Simulation summary

According to r2SCAN+rVV10, a gain peak (mostly the bend of OH bonded to C and Hf) in the infrared difference spectrum (after less before, reacting groups only, field normal to the surface, 20 cm-1 line width) of the step O-HfCl3* + glycol → O-HfCl2(OCH2CH2OH)* + HCl (earlier: HfCl4 binds at O-H and loses Cl as HCl) on α-cristobalite SiO2(101) surface with 4.9 single silanol groups per nm² (simulation cell of 1.6 nm²) (remark: not checked against measurements; the product may have lower forms) has an IR band strength gained per cell, quoted for a single line with the same peak height of 9.6 km/mol.